PBEsol gives BaNa<sub>2</sub>O<sub>2</sub> (P-3m1, trigonal) a total (electronic + ionic) dielectric constant of 17.
PBEsol gives CuAl2-type FeGe<sub>2</sub> (-0.8% uniaxial strain along [001]) a lowest optical-branch frequency at the BZ center (negative for an imaginary mode) of 145.5 cm-1.
HISS predicts that GaLa<sub>4</sub>Mg<sub>3</sub> (R-3m, rhombohedral) has a calculated band gap of 0.0 eV.
r2SCAN-L predicts that F<sub>6</sub>FrPt (R-3m, rhombohedral) has a D(E) averaged from about 0.4 eV below to about 0.4 eV above E<sub>F</sub> of 0.963 states/eV per atom.
r²SCAN gives O<sub>6</sub>PtSSr (P312, trigonal) (remark: doubtful) a conduction-band effective mass of 4.10 m₀.
HSE06 gives Pb2S3 (R-3m) (on the lattice of Sn2S3) a calculated band gap of 0.0 eV.
r2SCAN+D3(BJ) gives Ca4MgZnP2As2 (Cm) (remark: doubtful: it includes the strain energy of another functional's geometry) a mixing energy relative to Ca<sub>2</sub>MgPAs and Ca<sub>2</sub>ZnPAs in the Cmc21 structure of 4.158 meV per atom.
HISS predicts that ordered Ta<sub>0.5</sub>Nb<sub>0.5</sub>W (Fm-3m, cubic) has a calculated band gap of 0.0 eV.